Within DFT-r2SCAN, monoclinic lead mercury sulfide Pb2HgS3 (space group C2/m, monoclinic) is found to have a formation energy of -0.50 eV/atom.
orthorhombic Sn2PbTeO4Br2 (space group Amm2, orthorhombic) was studied in DFT-r2SCAN, where its hole conductivity effective mass (directional harmonic mean) equals 1.310 mₑ.